Computed values

- Cu2In2TeS3 (space group C2): AMSET without the carriers' screening of phonons (r2SCAN's bands fitted to HSE06's, with spin-orbit coupling) mobility with 10¹⁹ electrons per cm³ at 600 K by AMSET 189 cm²/(V s)
- (111) tetragonal Pt5HgP surface (space group P4/mmm): r2SCAN surface energy 1.3 J/m²
- orthorhombic Zr3GeSi (space group Cmmm): r2SCAN+rVV10 volume 19 Å³ per atom
- (001) monoclinic WGeAs surface (space group C2/m): PBEsol surface energy 1.6 J/m²